We ran harmonic transition-state theory on RPBE//rev-vdW-DF2 on scission of surface-bound BH2OH into surface-bound BH2 and OH on Mo(321) and found that its log10 kf(200 °C) in s⁻¹ is 10.3, its log10 kf(300 °C) in s⁻¹ is 10.8, its log10 kf(400 °C) in s⁻¹ is 11.2, its lg(k_rev/s⁻¹) at 300 °C, site-normalised, unit coverages is -0.3 and its log10 of the reaction probability per incident gas molecule at 300 °C is 0.0.
We ran r2SCAN+rVV10 on a shorted capacitor of wurtzite GaN (0001) between B-ended ZrB2(0001) electrodes (8 cation planes thick, AlB2-type ZrB2 strained to fit the film, abrupt single-domain model) (remark: not checked against measurements) and found that its minimum principal strain of the electrode matched to the film (tensile positive) is 0.5 % and its maximum principal strain of the electrode matched to the film (tensile positive) is 0.5 %.
We ran B2GP-PLYP-D3(BJ)//ωB97X-D3(BJ) on the gas-phase dissociative ionization e⁻ + SnH3Ph → SnH2Ph + H⁺ + 2 e⁻ (remark: not checked against measurements) and found that its Eth (thermochemical, 0 K) is 16.68 eV.
We ran DD-RSH-CAM on copper replacing titanium (CuTi) in rhombohedral BTO (remark: a further charge may be stable; this method missed its lab check) and found that its most positive stable charge state is 0.00 e and its minimum stable charge q_min is -3 e.
When the surface reaction CH3C(CH2)CH3_ads → CH3C(CH2)CH2_ads + H_ads on RhAl(110), Al/Rh termination is calculated with optB88-vdW//rev-vdW-DF2 (remark: not checked against measurements), the reaction energy E_rxn, non-interacting separate adsorbates is -0.03 eV.
When helium trapped by the tantalum vacancy in tantalum mononitride (TaN) [P-6m2, No. 187] is calculated with r2SCAN+rVV10 on rescaled r2SCAN geometries (remark: not checked against measurements), the common logarithm of the vacancy content per matrix atom that puts half of the He in He–vacancy complexes at 100 °C is -57.0, the common logarithm of the vacancy content per matrix atom that puts half of the He in He–vacancy complexes at 400 °C is -31.9 and the common logarithm of the vacancy content per matrix atom that puts half of the He in He–vacancy complexes at 800 °C is -20.4.
We ran LAK on r2SCAN geometries on a Zn atom (bonded to 4 O; 3.99 Å from the defect) at an O vacancy holding one H (charge +1; as H on metal; the missing O was bonded to 3 Ga; nearest metals Ga at 1.7 Å, Ga at 1.9 Å, Ga at 2.0 Å, Zn at 3.5 Å and Zn at 3.5 Å) in amorphous InGaZnO_x (In/Ga/Zn molar ratio 1/3/2) (remark: such values missed their lab check; a learned potential made the glass) and found that its QCC C_Q for Zn-67 is -14.1 MHz.
We ran PBE0-D3(BJ)//ωB97X-D3(BJ) on the gas-phase dissociative ionization e⁻ + GeHEt → GeEt⁺ + H + 2 e⁻ (remark: not checked against measurements) and found that its Eth (thermochemical, 0 K) is 9.62 eV.